First-principles data

| formula | space group | case | functional | result |
|---|---|---|---|---|
| (110)-oriented NiF2 surface | - | top Ni atom (originally bonded to 5 F) carrying 2 NMe2 (the surface has 2 F fewer), A = 1.20 nm² per surface cell | r²SCAN+rVV10 | Bader charge of the Ni atom 1.18 e; total Bader charge of the ligands -0.87 e; outward displacement of the Ni atom 1.94 Å; length of the Ni atom's shortest bond to the surface 1.98 Å; number of the Ni atom's remaining bonds to the surface 2 |
| ferroelectric lithium tantalate | R3c | Ni_Ta | r2SCAN | Bader charge of the Ni atom (defect charge +3) 1.56 e; Bader charge of the Ni atom (defect charge +2) 1.57 e; Bader charge of the Ni atom (defect charge +1) 1.58 e; Bader charge of the Ni atom (defect charge -1) 1.61 e; Bader charge of the Ni atom (defect charge -2) 1.51 e; Bader charge of the Ni atom (defect charge -3) 1.34 e |